First-principles data

reaction MoBr4(g) + Si2Cl6(g) → Mo(SiCl3)Br3(g) + SiBrCl3(g) by PBE0-D3(BJ)//ωB97X-D3(BJ) (remark: not checked against measurements) -> ΔH_rxn at 298 K 0.8 kJ mol⁻¹
gas-phase oxygen transfer Rh(Me-amd)(CO)2 + N2O → RhO(Me-amd)(CO)2 + N2, Me-amd: N,N'-dimethylacetamidinate by PBE0-D3(BJ)//ωB97X-D3(BJ) (remark: the same calculation in ωB97M-V missed its lab check on transition metals' reaction enthalpies; a species has a lower, rearranged form) -> ΔH_rxn at 298 K 85.7 kJ mol⁻¹
gas-phase proton-transfer reaction Zr(NH2)3Cl + NH3 → Zr(NH2)4 + HCl by PBE0-D3(BJ)//ωB97X-D3(BJ) (remark: the same calculation in ωB97M-V missed its lab check on transition metals' reaction enthalpies) -> ΔH_rxn at 298 K 115.9 kJ mol⁻¹
gas-phase proton-transfer reaction RuClF4 + HCl → RuCl2F3 + HF by PW6B95-D3(BJ)//ωB97X-D3(BJ) (remark: the same calculation in ωB97M-V missed its lab check on transition metals' reaction enthalpies) -> ΔH_rxn at 298 K -35.1 kJ mol⁻¹
the gas-phase protolysis SiF4 + CH3C(O)OH → SiF3OC(CH3)(O) + HF by PBE0-D3(BJ)//ωB97X-D3(BJ) -> ΔH_rxn at 298 K 50.1 kJ mol⁻¹
gas-phase ligand exchange Ti(CH3)Cl3 + Al(N(CH3)2)3 → Ti(N(CH3)2)Cl3 + Al(N(CH3)2)2(CH3) by PW6B95-D3(BJ)//ωB97X-D3(BJ) (remark: not checked against measurements) -> ΔH_rxn at 298 K -47.0 kJ mol⁻¹
gas-phase proton-transfer reaction RuH(O)F3 + H2 → RuH2(O)F2 + HF by ωB97M-V//ωB97X-D3(BJ) (remark: this method missed its lab check on transition metals' reaction enthalpies; a species has a lower, rearranged form) -> ΔH_rxn at 298 K -55.3 kJ mol⁻¹, free enthalpy of reaction ΔrG at 100 °C and 1 bar -65.1 kJ mol⁻¹, free enthalpy of reaction ΔrG at 200 °C and 1 bar -67.5 kJ mol⁻¹, free enthalpy of reaction ΔrG at 300 °C and 1 bar -69.8 kJ mol⁻¹, free enthalpy of reaction ΔrG at 400 °C and 1 bar -72.0 kJ mol⁻¹
reaction WO2Cl2(g) + Si2Cl6(g) → WO2(SiCl3)Cl(g) + SiCl4(g) by PBE0-D3(BJ)//ωB97X-D3(BJ) (remark: not checked against measurements) -> ΔH_rxn at 298 K 36.6 kJ mol⁻¹